Simulation summary

ωB97X-D3(BJ) predicts that the reactant complex of the gas-phase reaction Hf(CH3O)3Cp + HOSiH2OSiH2OH → Hf(OSiH2OSiH2OH)(CH3O)2Cp + CH3OH (singlet; path: direct proton transfer from the second OH; second reactant: a molecular model of a pair of neighbouring silanols; surface modeled: silica) has a Mayer bond order (MBO) of the shorter H–O bond made in the reaction of 0.06, a H–O distance for the longer bond formed in the reaction of 1.90 Å and a H–O bond order (Mayer) for the longer of the bonds formed in the reaction of 0.09.